Simulation summary

According to RPBE, an ordered alloy with Mn on 1 of 16 Cu sites in Cu (Fm-3m) (neutral Cu15Mn cell of symmetry Im-3m, in tension along [110], other stresses relaxed) has a true tensile stress (at 1% tensile strain) of 1.11 GPa, a true tensile stress (at 2.5% tensile strain) of 2.47 GPa, a true tensile stress (at 5% tensile strain) of 3.86 GPa, a true tensile stress (at 6.2% tensile strain) of 4.16 GPa, a true tensile stress (at 7.5% tensile strain) of 4.19 GPa and a true tensile stress (at 8.8% tensile strain) of 4.08 GPa.
According to RPBE, vanadium trialuminide (VAl3) (I4/mmm, tetragonal) (D022 structure, in tension along [001], other stresses relaxed) has a true tensile stress (at 1% tensile strain) of 2.33 GPa, a true tensile stress (at 2.5% tensile strain) of 5.66 GPa, a true tensile stress (at 5% tensile strain) of 10.7 GPa, a true tensile stress (at 7.5% tensile strain) of 15.0 GPa, a true tensile stress (at 10% tensile strain) of 18.6 GPa and a true tensile stress (at 12.5% tensile strain) of 21.6 GPa.
According to r2SCAN meta-GGA, scandium nitride (ScN) (Fm-3m, cubic) (in tension along [110], other stresses relaxed) (remark: past the first instability in r2SCAN) has a true tensile stress (at 22.5% tensile strain) of 45.9 GPa, a true tensile stress (at 25% tensile strain) of 46.8 GPa, a true tensile stress (at 27.5% tensile strain) of 47.4 GPa, a true tensile stress (at 30% tensile strain) of 47.5 GPa, a true tensile stress (at 32.5% tensile strain) of 47.2 GPa and a true tensile stress (at 35% tensile strain) of 46.6 GPa.
At the r2SCAN meta-GGA level, an ordered alloy with Os on 1 of 16 W sites in tungsten (W) (Im-3m, cubic) (neutral W15Os cell of symmetry Pm-3m, in tension along [100], other stresses relaxed) shows a true tensile stress (at 1% tensile strain) of 3.99 GPa, a true tensile stress (at 2.5% tensile strain) of 9.51 GPa, a true tensile stress (at 5% tensile strain) of 17.4 GPa, a true tensile stress (at 7.5% tensile strain) of 23.5 GPa, a true tensile stress (at 10% tensile strain) of 27.2 GPa and a true tensile stress (at 12.5% tensile strain) of 28.6 GPa.
According to DFT (PBEsol), an ordered alloy with F on 1 of 8 N sites in titanium nitride (TiN) (Fm-3m, cubic) (neutral Ti8N7F cell of symmetry Fm-3m, in tension along [100], other stresses relaxed) has a true tensile stress (at 1% tensile strain) of 4.69 GPa, a true tensile stress (at 2.5% tensile strain) of 10.7 GPa, a true tensile stress (at 5% tensile strain) of 18.5 GPa, a true tensile stress (at 7.5% tensile strain) of 23.9 GPa, a true tensile stress (at 10% tensile strain) of 26.8 GPa and a true tensile stress (at 12.5% tensile strain) of 27.4 GPa.
At the DFT (PBEsol) level, Rh (Fm-3m) (in uniaxial strain normal to (110), lateral lattice held) (remark: past the first instability in r2SCAN) shows a true tensile stress (at 48% tensile strain) of 38.9 GPa, a true tensile stress (at 51% tensile strain) of 38.7 GPa, a true tensile stress (at 54% tensile strain) of 38.4 GPa and a true tensile stress (at 57% tensile strain) of 38.0 GPa.
At the DFT (PBEsol) level, germanium telluride (GeTe) (R3m, rhombohedral) (polar rhombohedral structure, in tension along [2-1-10], other stresses relaxed) (remark: past the first instability in r2SCAN) shows a true tensile stress (at 5% tensile strain) of 3.71 GPa, a true tensile stress (at 7.5% tensile strain) of 5.23 GPa, a true tensile stress (at 10% tensile strain) of 6.65 GPa, a true tensile stress (at 12.5% tensile strain) of 7.70 GPa, a true tensile stress (at 15% tensile strain) of 8.45 GPa and a true tensile stress (at 17.5% tensile strain) of 8.73 GPa.
According to RPBE, zinc oxide (ZnO) (P63mc, hexagonal) (wurtzite structure, in tension along [2-1-13], other stresses relaxed) has a true tensile stress (at 1% tensile strain) of 1.10 GPa, a true tensile stress (at 2.5% tensile strain) of 2.81 GPa, a true tensile stress (at 5% tensile strain) of 5.62 GPa, a true tensile stress (at 7.5% tensile strain) of 8.42 GPa, a true tensile stress (at 10% tensile strain) of 11.1 GPa and a true tensile stress (at 12.5% tensile strain) of 13.4 GPa.
At the RPBE level, tantalum trialuminide (TaAl3) (I4/mmm, tetragonal) (D022 structure, under a constant hydrostatic pressure of 4 GPa, in tension along [001], other stresses relaxed, stress and strain counted from the hydrostatic state) (remark: past the first instability in r2SCAN) shows a true tensile stress (at 17.5% tensile strain) of 30.0 GPa, a true tensile stress (at 20% tensile strain) of 31.4 GPa, a true tensile stress (at 22.5% tensile strain) of 32.2 GPa, a true tensile stress (at 25% tensile strain) of 32.5 GPa, a true tensile stress (at 27.5% tensile strain) of 32.4 GPa and a true tensile stress (at 30% tensile strain) of 32.0 GPa.
At the DFT (PBEsol) level, titanium disilicide (TiSi2) (P6222, hexagonal) (C40 structure, in tension along [0001], other stresses relaxed) shows a true tensile stress (at 1% tensile strain) of 3.92 GPa, a true tensile stress (at 2.5% tensile strain) of 9.37 GPa, a true tensile stress (at 5% tensile strain) of 17.2 GPa, a true tensile stress (at 7.5% tensile strain) of 23.5 GPa and a true tensile stress (at 10% tensile strain) of 28.4 GPa.
According to DFT (PBEsol), iridium oxide (IrO2) (P42/mnm, tetragonal) (rutile-type structure, in tension along [001], other stresses relaxed) (remark: past the first instability in r2SCAN) has a true tensile stress (at 15% tensile strain) of 58.7 GPa, a true tensile stress (at 17.5% tensile strain) of 59.2 GPa and a true tensile stress (at 20% tensile strain) of 57.9 GPa.
At the RPBE level, hafnium nitride (HfN) (Fm-3m, cubic) (in tension along [111], other stresses relaxed) (remark: past the first instability in r2SCAN) shows a true tensile stress (at 35% tensile strain) of 81.8 GPa, a true tensile stress (at 37.5% tensile strain) of 84.1 GPa, a true tensile stress (at 40% tensile strain) of 85.4 GPa, a true tensile stress (at 42.5% tensile strain) of 86.1 GPa, a true tensile stress (at 45% tensile strain) of 85.6 GPa and a true tensile stress (at 47.5% tensile strain) of 84.3 GPa.